Pd2TeSeS2 (P1), P1 order with 44% unlike pairs by Hartree-Fock (remark: doubtful: it includes the strain energy of another functional's geometry) => energy relative to the P21 ordering 2.306 meV atom⁻¹
triclinic Al₂PtCo (P1) by HSE06 (remark: doubtful: it includes the strain energy of another functional's geometry) => energy relative to the P21 ordering 24.64 meV atom⁻¹